First-principles data

## In3AlGa2P3Sb3 (space group P31m), P31m order with 33% unlike pairs
PET-MAD-S 1.6 (machine-learned potential) results
energy per atom referenced to the P31m-ordered phase with 67% unlike pairs: -0.788 meV per atom